Simulation summary

- orthorhombic CaCdCu4O6 [#25], +1.5% equibiaxial strain in (100): DFT-r2SCAN (remark: doubtful: two programs disagree under PBEsol) shortest Cu–neighbor distance in the first coordination shell 1.869 Å
- monoclinic AgCuGa2Te3S [#8]: DFT-r2SCAN shortest Cu–neighbor distance in the first coordination shell 2.275 Å, d_max from Cu to its first coordination shell 2.275 Å